Computed values

| formula | system | theory | remark | Ru 3d5/2 core-level binding energy relative to EF (calibrated against one experimental peak) [eV] | EB(Ru 3d5/2) − EB(substrate Ru 3d5/2) [eV] | initial-state term of ΔEB(Ru 3d5/2) relative to the substrate line [eV] | final-state term of ΔEB(Ru 3d5/2) relative to the substrate peak [eV] |
|---|---|---|---|---|---|---|---|
| pristine ruthenium (0001) substrate | surface Ru atom (bonded to H and 9 Ru; level with the adsorbate-free surface's top heavy atom) beside intact adsorbed Hf(OiPr)4, coverage 0.63 per nm² | r²SCAN ΔSCF on r²SCAN+rVV10 geometries | its lab check passed, but had no case like this | 279.64 | -0.36 | -0.30 | -0.06 |